{"formula": "HgIn4P4S", "sg": "R3m", "xc": "an independent-particle absorption spectrum (r2SCAN+rVV10, shifted to HSE06's gap)", "photovoltaic efficiency limit for an absorber thickness of 30 nm [%]": 8.5, "calculated optical absorption edge minus bandgap [eV]": 0.08, "Δn at 589 nm": 0.110, "n(589 nm)": 3.28}
{"formula": "MnIn2F6", "sg": "Imma", "xc": "an independent-particle absorption spectrum (r2SCAN+rVV10, shifted to HSE06's gap)", "photovoltaic efficiency limit for an absorber thickness of 30 nm [%]": 0.125, "calculated optical absorption edge minus bandgap [eV]": 0.04, "Δn at 589 nm": 0.064, "n(589 nm)": 1.60}